Computed values

compound  space group  system  functional  result
rutile germanium(IV) oxide  P42/mnm, No. 136  [001], [110] shear strain component = +2.25%  rigid-ion Morse (force field)  strain-induced change in total energy 2.511 meV per atom; σ_shear 3.807 GPa
CuRuHfSi2  I-4m2, No. 119  ε_biax = +2.25% in the (001) plane, all other strains zero  MACE-MPA-0 (machine-learned potential)  strain-induced change in total energy 15.63 meV per atom; average in-plane normal stress (+ tensile, − compressive) 7.073 GPa
Hg2MgZn3S6  Cm  +2.25% shear strain between [001] and [010]  PBEsol  strain-induced change in total energy 0.729 meV per atom; σ_shear 0.478 GPa
AlInN2  R3m, No. 160  under biaxial strain of +1.5% in the (10-10) plane  PBEsol  strain-induced change in total energy 5.254 meV per atom; average in-plane normal stress (+ tensile, − compressive) 4.518 GPa
In2AlGaS4  Cm  +0.5% biaxial strain in the (010) plane  r²SCAN+SOC  strain-induced change in total energy 0.285 meV per atom; average in-plane normal stress (+ tensile, − compressive) 0.378 GPa
θ-tantalum(III) nitride  -  ε_biax = +1.5% in the (10-10) plane, all other strains zero  PET-MAD-S 1.6 (machine-learned potential)  strain-induced change in total energy 10.27 meV per atom; average in-plane normal stress (+ tensile, − compressive) 9.844 GPa
rock-salt lead monosulfide  -  under biaxial strain of -1% in the (111) plane  WC  strain-induced change in total energy 1.435 meV per atom; average in-plane normal stress (+ tensile, − compressive) -0.884 GPa
α-dilithium oxide  -  under biaxial strain of +1.6% in the (110) plane  r²SCAN-L  strain-induced change in total energy 2.841 meV per atom